r²SCAN gives the (001) surface of MgZnGa (C2/m) a work function φ of 4.13 eV.
r²SCAN+rVV10 predicts that Ge3VS8F48 (P-1) has an atomic volume of 13.9 Å3/atom.
r²SCAN gives the (001) surface plane of TiBe8Sn7As12P4 (P1) (remark: may be polar) a surface energy γ of 0.93 J/m².
r²SCAN+rVV10 gives CaSn2O3 (Pnma) a ΔE_f of -2.04 eV/atom.
r²SCAN+rVV10 gives PbCuAsO4 (P-1) a bulk modulus B of 42 GPa.
r²SCAN predicts that TiCu3Zn (Pnma) has an atomic volume of 12.7 Å3/atom.
r²SCAN predicts that the (112) surface plane of SrAg2In2 (Pnma) has a surface energy γ of 0.76 J/m².
r²SCAN gives Sc3CoIn2 (P4/mmm) a bulk modulus B of 80 GPa.